First-principles data

KZn2ScTe4 in No. 164 / r²SCAN / formation energy: -1.0 eV per atom
CdZnSi2O6 in C2/c / r²SCAN / density: 4.88 g/cm³
Li2TbGa in No. 225, temperature: 300, doping: 20 / a constant relaxation time in r2SCAN with spin-orbit coupling / Seebeck coefficient with 10²⁰ electrons per cm³ at 300 K from the bands alone: -17 μV/K / Seebeck coefficient with 10²⁰ holes per cm³ at 300 K from the bands alone: -19 μV/K
RbNa3TiS4 in P-43m / HSE06 / calculated least direct gap: 3.99 eV / density: 1.86 g/cm³ / energy above competing phases: 13 meV/atom